Formula & System & Functional & Remark & Result \\
\hline
clean W(110) surface & reaction [S]* + Ta(NMe2)5 → NMe2* + [S]Ta(NMe2)4 (Ta(NMe2)5 = pentakis(dimethylamido)tantalum) at a full inhibitor layer of butanethiol (bound by BuSH → C4H9* + S* + ½ H2; 2.7 per nm²), 1.48 nm² periodic slab, gas held at 10 Pa & transition-state theory on rev-vdW-DF2//r²SCAN+rVV10 & not checked against measurements; with estimated vibrations & log10(net TOF / s⁻¹) at 150 °C, without competing reactions -35.9; log10(net TOF / s⁻¹) at 250 °C, without competing reactions -28.6; log10(net TOF / s⁻¹) at 350 °C, without competing reactions -23.7 \\
SiOCH, modeled as methylated amorphous SiO2 with 2.8 Si-CH3 and 1.4 OH per nm² & reaction C2H3O2* + H2O → AcOH + OH* at a full inhibitor layer of acetic acid (bound by AcOH + OH* → C2H3O2* + H2O; 0.7 per nm²), 1.45 nm² periodic slab, gas held at 10 Pa & transition-state theory on r²SCAN+rVV10 & this method missed its lab check on layers' densities and losses; one patch of a glass that a learned potential made; the slab may have a lower form & log10(net TOF / s⁻¹) at 150 °C, without competing reactions -0.1; log10(net TOF / s⁻¹) at 250 °C, without competing reactions -0.2; log10(net TOF / s⁻¹) at 350 °C, without competing reactions -0.2; log10(net TOF / s⁻¹) at 450 °C, without competing reactions -0.2 \\
amorphous Si3N4 with 4.3 NH2 and 4.3 NH per nm² & reaction Mo(PhEt)2 → Mo(PhEt)* + PhEt (Mo(PhEt)2 = bis(ethylbenzene)molybdenum) at a full inhibitor layer of acetylacetone (enol) (bound by Hacac + NH2* → C5H7O2* + NH3; 3.4 per nm²), less one molecule per cell,, 1.16 nm² cell, gas at 10 Pa & transition-state theory on r²SCAN+rVV10 & not checked against measurements; crowded by its periodic images; from a constrained structure, not a true saddle; its edge-sharing tetrahedra may be unusually reactive; one patch of a glass that a learned potential made; the slab has a lower form; the true top may be higher; with estimated vibrations & log10(net TOF / s⁻¹) at 150 °C, without competing reactions -34.9; log10(net TOF / s⁻¹) at 250 °C, without competing reactions -28.9; log10(net TOF / s⁻¹) at 350 °C, without competing reactions -24.8 \\
clean Ru(0001) surface & reaction RuO4 → RuO3* + O* at a full inhibitor layer of 3-hexyne (bound by hexyne → C6H9* + ½ H2; 3.2 per nm²), less one molecule per cell,, 1.57 nm² periodic slab, gas held at 10 Pa & transition-state theory on optB88-vdW//r²SCAN+rVV10 & not checked against measurements; from a constrained structure, not a true saddle; other bonds change too; with estimated vibrations & log10(net TOF / s⁻¹) at 150 °C, without competing reactions 4.3; log10(net TOF / s⁻¹) at 250 °C, without competing reactions 4.3; log10(net TOF / s⁻¹) at 350 °C, without competing reactions 4.2 \\
amorphous Al2O3 with 7.2 OH per nm² & reaction Mo(CO)6 → Mo(CO)5* + CO at a full inhibitor layer of 1,2,4-triazole (bound by triazole + OH* → C2H2N3* + H2O; 2.7 per nm²), 1.11 nm² cell, gas at 10 Pa & transition-state theory on rev-vdW-DF2//r²SCAN+rVV10 & not checked against measurements; one patch of a glass that a learned potential made; the slab has a lower form; with estimated vibrations & log10(net TOF / s⁻¹) at 150 °C, without competing reactions -12.0; log10(net TOF / s⁻¹) at 250 °C, without competing reactions -9.8; log10(net TOF / s⁻¹) at 350 °C, without competing reactions -8.3 \\
clean Cu(111) surface & reaction RuO4 → RuO3* + O* at a full inhibitor layer of methanesulfonic acid (bound by MeSO3H → CH3SO3* + ½ H2; 5.4 per nm²), less one molecule per cell,, 1.48 nm² periodic slab, gas held at 10 Pa & transition-state theory on rev-vdW-DF2//r²SCAN+rVV10 & not checked against measurements; the inhibitors move aside, over an unknown barrier; the product can fall back, so it assumes a further step that takes 1 s; the reference layer relaxed to a lower form; with estimated vibrations & log10(net TOF / s⁻¹) at 150 °C, without competing reactions -11.3; log10(net TOF / s⁻¹) at 250 °C, without competing reactions -10.1; log10(net TOF / s⁻¹) at 350 °C, without competing reactions -10.4 \\
non-crystalline Ta2O5 with 4.7 surface OH groups per square nanometer & reaction O-H* + Hf(NMe2)4 → O-Hf(NMe2)3* + HNMe2 (Hf(NMe2)4 = tetrakis(dimethylamido)hafnium) at a full inhibitor layer of acetylacetone (enol) (bound by Hacac + OH* → C5H7O2* + H2O; 3.1 per nm²), 1.27 nm² periodic slab, gas held at 10 Pa & transition-state theory on HSE06-D3(BJ)//r²SCAN+rVV10 & not checked against measurements; from a constrained structure, not a true saddle; one patch of a glass that a learned potential made; the separated products may be too high; the slab has a lower form; with estimated vibrations & log10(net TOF / s⁻¹) at 150 °C, without competing reactions -6.0; log10(net TOF / s⁻¹) at 250 °C, without competing reactions -6.2; log10(net TOF / s⁻¹) at 350 °C, without competing reactions -6.3 \\
clean Mo(110) surface & reaction MoO2(acac)2 → MoO(acac)2* + O* (MoO2(acac)2 = bis(acetylacetonato)dioxomolybdenum) at a full inhibitor layer of aniline (bound by aniline → C6H6N* + ½ H2; 2.6 per nm²), 1.54 nm² periodic slab, gas held at 10 Pa & transition-state theory on optB88-vdW//r²SCAN+rVV10 & not checked against measurements; from a constrained structure, not a true saddle; the product can fall back, so it assumes a further step that takes 1 s; with estimated vibrations & log10(net TOF / s⁻¹) at 150 °C, without competing reactions -1.6; log10(net TOF / s⁻¹) at 250 °C, without competing reactions -2.0; log10(net TOF / s⁻¹) at 350 °C, without competing reactions -3.7 \\